DFT results

MnVSbO6 [Pbcn, #60] by r2SCAN+U → computed electronic band gap 1.22 eV
Cu2MgSiSe2S2 [C2, #5] by DD-r2SCANH with spin-orbit coupling → E_g^dir − E_g (DD-r2SCANH) 0.00 eV
Mn2Ti3O8 [C2/m, #12] by PBEsol, on the structure from r2SCAN+U, of the electrons alone, at long wavelengths → n (PBEsol) 2.594, optical birefringence from the PBEsol functional 0.228
YSb3Te6 [R3m] by optB86b-vdW → computed electronic band gap 0.34 eV
TaNb2C2 [R-3m], (01-18) surface by DFT (r2SCAN) → workfunction 3.57 eV
PaSc [P4/mmm, #123] by r2SCAN+rVV10 → volume 24.2 Å³/atom
HfNiAu [I4mm, #107] by DFT (r2SCAN) → G 64 GPa, Young modulus 171 GPa
CaGa4O7 [C2/c, #15] by hybrid DFT (HSE06) → computed E_g (direct) 4.48 eV
NbIr2 [I4_1/amd, #141] by r2SCAN, from the optical spectrum → Drude plasma frequency 3.61 eV
Ta5Si3N [P6_3/mcm, #193] by r2SCAN, from the Fermi surface → mean plasma frequency 3.76 eV
BaY2Se4 [Pnma, #62] by r2SCAN+rVV10, harmonic → ω_min at cell-doubling q-points (r2SCAN, negative if imaginary) 23 cm-1, highest Γ-point phonon frequency without LO-TO splitting (r2SCAN) 230 cm-1, min ω_opt(Γ) (r2SCAN, < 0 if imaginary) 40 cm-1, ⟨ω_ph⟩ (r2SCAN) 129 cm-1, r2SCAN zero-point vibrational energy 24.0 meV/atom, ω_upper/ω_lower of the lowest phonon gap (r2SCAN+vdW, 1 for no gap) 1
La4MgMo2O12 [P-1] by r2SCAN+U → net magnetization 0.00 μB/atom
LaZrO2N [Pnma] by strained cells' levels (r2SCAN, without spin-orbit coupling) → deformation potential constant E_1 for electrons 2.2 eV
CsCl-type InTe, (1 1 1) face by r2SCAN+rVV10 → workfunction 4.92 eV
MnCo6Al5 [Cmmm, #65] by DFT (r2SCAN) → absolute ratio of negative- to positive-Grüneisen mode contributions to thermal expansion at 300 K, calculated with r²SCAN 0.00 %, r2SCAN full-QHA average linear CTE at 300 K 10.4 ×10⁻⁶ K⁻¹
WNi6Al [P4/mmm] by r2SCAN, at 300 K with vibrations → equilibrium volume at 300 K (r2SCAN + phonons) 11.41 Å³/atom
KCuZrS3 [Cmcm, #63] by hybrid DFT (HSE06) → phonon thermal conductivity along a at 300 K from the BTE with HSE06 force constants 3.50 W/mK, bb component of the lattice thermal conductivity tensor at 300 K (BTE with HSE06 force constants) 0.70 W/mK, c-axis κ_l at T = 300 K obtained by solving the BTE at the HSE06 level 2.39 W/mK, Λ at κ_cum/κ_L = 0.5 (HSE06 phonon BTE, 300 K) 9.6 nm, directionally averaged lattice thermal conductivity κ_L of the isotopically pure crystal at 300 K from the HSE06 phonon BTE 2.21 W/mK, 4-phonon scattering normalised by total scattering for heat-transporting modes at 300 K (phonon Boltzmann equation, HSE06 hybrid DFT) 19.0 %
Na2Cd2TeO6 [C2/m, #12] by rev-vdW-DF2 → formation energy -1.40 eV/atom
SrPd5Ge2 [Immm] by DFT (r2SCAN) → crystallographic density D_x 8.87 g/cc, decomposition energy (negative if stable) 4 meV/atom, atomization energy per atom 4.38 eV/atom, density of states at the Fermi energy 0.41 per eV per atom
BiAl2S4 [P4/nnc, #126] by Boltzmann equation in r2SCAN+rVV10 → relative coherence contribution to the lattice thermal conductivity at 300 K (BTE, r2SCAN) 4.89 %, κ_L anisotropy (max/min) at 300 K from the r²SCAN phonon BTE 2.08, r2SCAN BTE phonon thermal conductivity κ_ph in the direction of poorest heat conduction at 300 K 4.24 W/mK, average frequency-normalised phonon linewidth at 300 K (Boltzmann transport, r2SCAN) 1.30 %, average κ_L at 300 K (BTE, r2SCAN) 5.77 W/mK
Lu2S3 [R-3c] by PBE0 → formation energy -2.25 eV/atom
Hf2Nb2C3 [R-3m], (10-14) surface by DFT (r2SCAN) → E_surf 2.55 J m⁻²
Zr3WN6 [Ia-3] by DFT (r2SCAN) → G 121 GPa, Young modulus 309 GPa
Li3Nb7O19 [P6_3/m, #176] by r2SCANh → formation energy -2.78 eV/atom
Ni2FePdO6 [R3] by r2SCAN+U → crystallographic density D_x 6.22 g/cc, decomposition energy (negative if stable) 55 meV/atom, density of states at the Fermi energy 0.21 per eV per atom
NaAs [P2_1/c, #14] by r2SCAN+rVV10 → volume 23.0 Å³/atom
Ga2Sn3Bi2 [Pnnm, #58] by Meep, on r2SCAN+rVV10 → contrast of the reticle's dense line/space pattern 93.7 %, mask's best-focus shift between two pitches 18.9 nm
Ti4CdC3 [P6_3/mmc, #194] by DFT (r2SCAN) → √⟨v_F²⟩ 4.48 10⁵ m/s, intraband plasma frequency for a-axis polarisation 3.77 eV, plasma frequency ω_p along b 3.77 eV, unscreened plasma frequency along c 1.64 eV
Bi3Te2S [P-3m1] by r2SCAN+rVV10 → formation energy -0.23 eV/atom
alpha-Zn2V2O7 by DFT (r2SCAN) → ε_∞ 4.15, lowest optical phonon frequency ω_opt(Γ) 74 cm-1, ω_max(Γ) with LO–TO splitting 997 cm-1, lowest IR-active phonon frequency 152 cm-1, birefringence Δn at zero frequency 0.29
NdOCl [P4/nmm, #129], wavelength: 160, thickness: 2000, diameter: 50, bias: 3, gap: HSE06, bands: semilocal by HSE06, without spin-orbit coupling (remark: 4f levels left out) → computed photodiode band gap 6.06 eV
zinc-blende CoO [F-43m, #216] by Boltzmann equation in r2SCAN+U+rVV10 → off-diagonal share of the phonon thermal conductivity at 300 K in an r2SCAN+U BTE calculation 1.04 %, mean fractional linewidth ⟨Γ/ω⟩ at T = 300 K from the r2SCAN+U phonon Boltzmann equation 0.46 %